Simulation summary

Pentanenitrile adsorbed on amorphous Al₂O₃ with 7.2 OH/nm² (1.11 nm² cell, gas at 10 Pa) was studied in transition-state theory on optB88-vdW//r2SCAN+rVV10 (remark: not checked against measurements; one patch of a glass that a learned potential made; the slab has a lower form), where its log10 of the equilibrium fractional coverage by the intact molecule, ignoring reactions (250 °C) equals -2.1.
The Feᵢ-Hᵢ associate in diamond cubic silicon (Fd3̄m, No. 227) (charge +1, spin 1, about Cs symmetry, nucleus: Si with 4 Si at 2.36 to 2.37 Å, 3.04 Å from the atom with the most spin) was studied in DD-PBE0 on HSE06 geometries, where its net spin on the atom (in its Voronoi cell) equals 0.002 electrons.